Calculated properties

compound  symmetry  case  theory  result
cadmium diarsenide  P4₁2₁2  temperature: 300, bands: hse06, doping: 20  Boltzmann transport at a constant relaxation time (r2SCAN's bands fitted to HSE06's, with spin-orbit coupling)  thermopower at 300 K for hole doping of 10²⁰ cm⁻³ within the constant scattering time approximation 192 μV/K; inertial (conductivity) effective mass at 300 K with 10²⁰ holes/cm³ 0.80 m_e; p-type Fermi surface complexity factor Nv*K* at 10²⁰ cm⁻³ and 300 K 3.8; maximum p-type power factor at 300 K (τ = 10 fs) 13.4 μW/(cm K²); (S²σ)_max for hole doping along the highest-PF axis (CRTA, τ = 10 fs, T = 300 K) 19.0 μW/(cm K²); p-type power factor anisotropy at 300 K (best-axis peak over worst-axis value at the same doping) 1.8
Li2LaScMg2Sb4  P-3m1  temperature: 300, bands: hse06, doping: 20  Boltzmann transport at a constant relaxation time (r2SCAN's bands fitted to HSE06's, with spin-orbit coupling)  thermopower at 300 K for hole doping of 10²⁰ cm⁻³ within the constant scattering time approximation 51 μV/K; inertial (conductivity) effective mass at 300 K with 10²⁰ holes/cm³ 0.45 m_e; p-type Fermi surface complexity factor Nv*K* at 10²⁰ cm⁻³ and 300 K 0.8
MoZrTe₂S₂  P3̄m1  temperature: 300, bands: hse06, doping: 20  Boltzmann transport at a constant relaxation time (r2SCAN's bands fitted to HSE06's, with spin-orbit coupling)  thermopower at 300 K for hole doping of 10²⁰ cm⁻³ within the constant scattering time approximation 1 μV/K; inertial (conductivity) effective mass at 300 K with 10²⁰ holes/cm³ 1.64 m_e; p-type Fermi surface complexity factor Nv*K* at 10²⁰ cm⁻³ and 300 K 0.7
Bi₂Ba₃O  Pbam  temperature: 300, bands: hse06, doping: 20  Boltzmann transport at a constant relaxation time (r2SCAN's bands fitted to HSE06's, with spin-orbit coupling)  thermopower at 300 K for hole doping of 10²⁰ cm⁻³ within the constant scattering time approximation 141 μV/K; inertial (conductivity) effective mass at 300 K with 10²⁰ holes/cm³ 0.85 m_e; p-type Fermi surface complexity factor Nv*K* at 10²⁰ cm⁻³ and 300 K 1.7; maximum p-type power factor at 300 K (τ = 10 fs) 6.7 μW/(cm K²); (S²σ)_max for hole doping along the highest-PF axis (CRTA, τ = 10 fs, T = 300 K) 18.2 μW/(cm K²); p-type power factor anisotropy at 300 K (best-axis peak over worst-axis value at the same doping) 19.8
Cu2ZnGeTe4  I-42m  temperature: 300, bands: hse06, doping: 20  Boltzmann transport at a constant relaxation time (r2SCAN's bands fitted to HSE06's, with spin-orbit coupling)  thermopower at 300 K for hole doping of 10²⁰ cm⁻³ within the constant scattering time approximation 79 μV/K; inertial (conductivity) effective mass at 300 K with 10²⁰ holes/cm³ 0.43 m_e; p-type Fermi surface complexity factor Nv*K* at 10²⁰ cm⁻³ and 300 K 1.6; maximum p-type power factor at 300 K (τ = 10 fs) 4.3 μW/(cm K²); (S²σ)_max for hole doping along the highest-PF axis (CRTA, τ = 10 fs, T = 300 K) 4.8 μW/(cm K²); p-type power factor anisotropy at 300 K (best-axis peak over worst-axis value at the same doping) 1.2